Simulation summary

crystal & space group & theory & remark & result \\
\hline
Cr2Na2PuS6 & No. 12 & r2SCAN shifted to the HSE06 gap & - & zero-frequency electronic refractive index 2.49; clamped-ion dielectric permittivity ε(∞) 6.21; refractive index n (λ = 589 nm) 2.79; zero-frequency electronic birefringence Δn(0) 0.353; refractive-index anisotropy at 589 nm 0.595; direct optical absorption onset E_onset at 1 μm⁻¹ 2.20 eV \\
ordered BaIn0.5Al0.5 & No. 38 & r2SCAN & - & unscreened free-carrier plasma energy ħω_p 1.58 eV; minimum unscreened plasma energy over polarizations 1.20 eV; lowest plasmon energy 9.16 eV; plasmonic quality factor −ε_1/ε_2 at 633 nm 0.01; solar absorptance α_s (opaque) 51 %; T_vis of a 10 nm film 37 % \\
Tl2IrBr2F4 & C2/m & r2SCAN+rVV10 & - & magnetic moment per atom 0.1 μB/atom \\
Na2CdSnSe2S2 & C2 & r2SCAN+rVV10 & - & NN Sn–S separation 2.41 angstrom; NN Sn–Se separation 2.53 angstrom; NN Cd–S separation 2.55 angstrom; NN Na–S separation 2.80 angstrom \\
Ca4CeN4 & No. 12 & r2SCAN & - & electron band mass 0.54 m0 \\
CaYGa3O7 & Cmm2 & HSE06 & - & computed E_g 5.0 eV \\
F2HgO2Pb2 & No. 12 & r2SCAN & - & electron band mass 0.71 m0 \\
C13H17N7O & No. 2 & r2SCAN+rVV10 & - & formation energy from the elements -0.1 eV atom⁻¹ \\
C12H6O2S2 & No. 14 & r2SCAN+rVV10 & - & electron band mass 11.00 m0 \\
Ca2CuAuN & P21/m & r2SCAN & - & C_abs/V of a small sphere in water (400–700 nm) 18 μm²/μm³; C_abs/V of a small sphere in water (700–1350 nm) 8.7 μm²/μm³ \\
AuO6PuRb2 & No. 139 & r2SCAN & - & magnitude of m_s(Pu) with SOC 0.92 Bohr magnetons \\
Ce7Ni3 & No. 186 & r2SCAN & - & electric field gradient V_zz at Ni 6.30 ×10²¹ V/m²; EFG asymmetry parameter η at the Ni site 0.78; Ni quadrupolar coupling constant C_Q (absolute value) 24.7 MHz; highest Ni NQR frequency 13.5 MHz \\
Al4Sr3Zn & No. 59 & r2SCAN & - & reflectance at 450 nm 53 %; reflectance at 550 nm 55 %; reflectance at 633 nm 54 %; reflectance at 650 nm 54 % \\
Br8Cd3Cu2 & No. 12 & r2SCAN+SOC & - & spin splitting of the valence band 0.00 meV; valence-band spin-splitting strength α_v 0.00 eV Å; spin splitting of the conduction band 0.00 meV; coefficient α of the linear-in-k spin splitting in the conduction band 0.00 eV Å \\
ErCo4B & P6/mmm & r2SCAN & - & total moment (4f moments not included) 4.5 μB per formula unit; magnetisation excluding the 4f contribution 0.72 T; spin polarization P at E_F (%, excl. 4f moments) -30 \\
Al2CuF2O7Si2 & No. 62 & r2SCAN+U & - & computed minimum direct energy gap 2.96 eV \\
RhZn2Zr & No. 59 & r2SCAN & - & perceptual lightness L* 79; a* -1; CIELAB b* (+ yellow, − blue) 3; chroma C* 3 \\
AsPPb2Rb2 & No. 156 & r2SCAN+rVV10 shifted to the HSE06 gap & - & computed optical absorption onset relative to E_g 0.16 eV; direct optical absorption onset E_onset at 10 μm⁻¹ 1.71 eV; direct-transition absorption coefficient α(589 nm) 19 per μm; theoretical maximum power conversion efficiency of a 0.5 μm thick solar cell from direct absorption 22.4 % \\
O6SbYZr & No. 163 & r2SCAN & - & energy above the hull (EAH) 84 meV/atom; cohesive energy per atom 6.18 eV atom⁻¹; volumetric mass density 5.52 g/cc; ΔH_f (incl. SOC) -2.912 eV atom⁻¹ \\
Pt3Cu4 & Imm2 & r2SCAN & - & C_abs/V of a small sphere in water (400–700 nm) 17 μm²/μm³; C_abs/V of a small sphere in water (700–1350 nm) 3.5 μm²/μm³ \\
B3Hf2 & No. 63 & r2SCAN & - & ⟨q_Bader⟩(Hf) 1.49 e; ⟨q_Bader⟩(B) -0.99 e \\
NaAuC2 & P4/mmm & r2SCAN & - & Pugh's ratio B/G 2.06; longitudinal wave velocity 3.92 km/s; shear wave velocity 2.12 km/s; average sound speed v_avg 2.37 km/s; Debye temperature θ_D 269 K; minimum lattice thermal conductivity 0.66 W/(m·K) \\
AgSnSrZn2 & No. 44 & r2SCAN & - & ħω_p 5.25 eV; rms electron group velocity at E_F 8.12 ×10⁵ m/s; interconnect figure of merit ρλ 15.5 ×10⁻¹⁶ Ω m²; lowest plasma frequency ω_p 4.71 eV; maximum plasma frequency 6.05 eV; product of bulk resistivity and mean free path (ρ_0λ) along the optimal axis 13.3 ×10⁻¹⁶ Ω m² \\
CsCu2Lu3Te6 & No. 12 & r2SCAN+rVV10 & - & formation energy from the elements -1.2 eV atom⁻¹ \\
ordered NiGe0.25Si0.75 & No. 11 & r2SCAN & - & incompressibility 172 GPa \\
Tb3Al & Pm-3m & r2SCAN & metallic, and in good metals electrons carry most of the heat & Pugh's ratio B/G 1.45; longitudinal wave velocity 3.56 km/s; shear wave velocity 2.13 km/s; average sound speed v_avg 2.36 km/s; Debye temperature θ_D 234 K; minimum lattice thermal conductivity 0.48 W/(m·K) \\
OsCl6 & P-31m & r2SCAN+rVV10 & - & computed E_g 0.0 eV \\
Th(SeO3)2 (thorium selenite) & No. 33 & r2SCAN & - & computed E_g 4.5 eV \\
V3Ni5 & Cmmm & r2SCAN & - & stiffness matrix element C44 141 GPa; stiffness matrix element C55 136 GPa; stiffness matrix element C66 120 GPa \\
Br6GeLi2Pb & No. 146 & r2SCAN+rVV10 & - & volume 28 Å3/atom \\
SeOF2 (seleninyl fluoride) & No. 29 & r2SCAN+rVV10 & - & rigidity modulus 7.5 GPa; Young's modulus 19.3 GPa; Poisson ratio 0.29; volumetric mass density 3.59 g/cc; bulk modulus under hydrostatic loading 15.6 GPa; universal anisotropy 1.7 \\
Ba2LaCu6 & P6/mmm & r2SCAN & - & C_abs/V of a small sphere in water (400–700 nm) 23 μm²/μm³; C_abs/V of a small sphere in water (700–1350 nm) 6.6 μm²/μm³ \\